First-principles data

β-gallium sesquioxide, Ca_Ga–V_Ga pair, on the Ga site with 4 O neighbours at a mean 1.84 Å and the Ga site with 6 O neighbours at a mean 2.00 Å, net spin 1 μB at charge -1 and 0 μB at charge -2 by HISS (remark: one charge is never the lowest (negative U); this method missed its lab check) => (-1/-2) double acceptor level above the valence band 3.15 eV, (-1/-2) double acceptor level below the conduction band 2.24 eV
monoclinic hafnium(IV) oxide in P2₁/c, Mg_Hf–Ta_Hf pair, in its lowest form at each charge by DD-r²SCAN (remark: the pair may not be bound; not checked against measurements) => (-2/-3) triple acceptor level above the valence band 6.12 eV, linear pressure coefficient of ε(-2/-3) − E_VBM 33 meV/GPa, shift per unit pressure of the (-2/-3) trap depth measured from the conduction band edge, EC − ET -26 meV/GPa
paired Nb_W and C_S substitutionals at adjacent sites in free-standing monolayer 2H-WS₂ by dielectric-dependent range-separated hybrid r²SCAN (remark: such values missed their lab check) => (-1/-2) double acceptor level above the valence band 2.75 eV, (-1/-2) double acceptor level below the conduction band 0.18 eV, ε(-1/-2) vs. vacuum -3.69 eV
cubic yttrium sesquioxide in Ia-3, point defect N_O, net spin 0 μB at charge +1 and 1 μB at charge 0 by DD-r²SCAN (remark: one charge is never the lowest (negative U); the spin is unsure) => (+1/0) donor level above the valence band 1.87 eV, (+1/0) donor level below the conduction band 4.94 eV